Calculations on WMoTe4 (P-6m2) with rev-vdW-DF2 yield a unit-cell edge length a of 3.550 Å, a lattice constant c of 14.11 Å, a mass density of 8.525 g cm⁻³ and an average nearest-neighbor distance of 2.741 Å. Calculations on tetragonal K3Cl2Br (I4/mmm) (+3% strain applied along the [110] axis) with PBEsol yield a softest optical mode frequency at q = 0 (negative if unstable) of 39.41 cm-1. With PBEsol, we obtain for K2TiF6 (P-3m1) (remark: doubtful) an average electron effective mass of 9.19 m_0. Calculations on tetragonal Ga2AlPAs2 (I-4m2) with PBE yield a polycrystalline transverse sound velocity of 3.202 km s⁻¹ and a Debye temperature derived from elastic moduli of 373.2 K. With PET-OMAD-S+D3(BJ) (machine-learned potential), we obtain for Hf4Se3S5 (Cm) a ΔEf of -1.56 eV/atom. Calculations on orthorhombic LaTiSi2 (Pmn21) (biaxial ε∥ = +1%, (001) plane) with PBEsol yield a DOS within ~0.2 eV of EF of 0.669 states/eV per atom, an E(ε) − E(0) of 2.723 meV per atom and an average of the two in-plane principal stresses (tension taken as positive) of 2.140 GPa. Calculations on GaBiO4 (P3121) with MACE-MPA-0 (machine-learned potential) yield an incompressibility of 24 GPa. With PBE, we obtain for rhombohedral lithium aluminum telluride (R-3m) an incompressibility of 37 GPa. Calculations on orthorhombic Ta2NbSi6 (C222) (biaxial ε∥ = -2%, (001) plane) with PBE yield a DOS within ~0.2 eV of EF of 0.376 states/eV per atom, an E(ε) − E(0) of 16.08 meV per atom and an average of the two in-plane principal stresses (tension taken as positive) of -8.954 GPa. With LDA, we obtain for Cd2MnTe3 (Cm) a harmonic mean of the directional hole effective masses of 0.283 m_0 and a maximum local spin moment of 4.556 μ_B. Calculations on InGa5As3Sb3 (Cm) with PBEsol yield a softest optical mode frequency at q = 0 (negative if unstable) of 34.85 cm-1. Calculations on α-cristobalite silica (at p = 7.5 GPa) with PBEsol (remark: doubtful) yield a harmonic mean of the directional hole effective masses of 1.712 m_0. With PBEsol, we obtain for cubic SrClI (F-43m) an average volume per atom of 34.8 Å³ per atom. With PBE, we obtain for trigonal HfSi3O8 (P3) (remark: doubtful) a unit-cell edge length a of 5.331 Å and a ⟨dNN⟩ (Hf site, 4-fold coordination) of 1.938 Å. Calculations on tetragonal KLiSe (P4/nmm) (+0.8% strain applied along the [100] axis) with PBEsol yield a calculated Eg (direct) of 2.588 eV. With PBEsol, we obtain for tetragonal SnZn3O4 (P4/mmm) a ΔEf of -1.08 eV/atom.